Calculated properties

Crystal, System, Method, Remark, Result
SiO₂(101) surface (α-cristobalite) bearing 4.9 OH/nm² as single silanols, "reaction O-Hf(NEtMe)3* + tBuOH → O-Hf(NEtMe)2(OtBu)* + HNEtMe (co-reactant's ligand exchange; following O-H* + Hf(NEtMe)4 → O-Hf(NEtMe)3* + HNEtMe; the grafted Hf is bonded to one O and one OH of the surface), cell cross-section 1.63 nm² parallel to the surface", ωB97M-V//r2SCAN+rVV10, r2SCAN+rVV10 missed its lab check on barriers; a higher saddle may lie on the way; a lower path may exist, activation energy with respect to the adsorbed reactant 0.76 eV; transition-state energy relative to the separated reactants -0.15 eV; reverse barrier height with respect to the products in their adsorbed state 1.21 eV; overall energy barrier including desorption (largest rise from any state to a later one) 0.85 eV
"Si(111), with one H on each top Si atom", "etch step (*Si)3Si• + COF2(g) → (*Si)3SiF + COF(g) (the dangling bond taking F from COF2), 1.15 nm² cell", r2SCAN+rVV10, this method missed its lab check on barriers; a lower path may exist; semilocal DFT tends to lower or remove radicals' barriers, "reaction barrier measured from the adsorbed initial state 1.07 eV; transition-state energy relative to the separated reactants 0.87 eV; energy barrier for the back reaction from the adsorbed product complex 1.57 eV; overall energy barrier (largest increase from any state to a subsequent one, including desorption) 1.07 eV"